Simulation summary

r²SCAN+rVV10 gives a bilayer of H-MoSeTe (Te-Mo-Se from the bottom) on H-MoSeTe (Se-Mo-Te from the bottom) midway between AbA BaB and AbA CbC stacking (sites lettered from the bottom, anions in capitals) (remark: not checked against measurements) a total energy relative to the AbA BaB configuration of 33.73 meV per unit cell and a vertical distance between the nearest atomic planes of adjacent layers of 3.817 Å.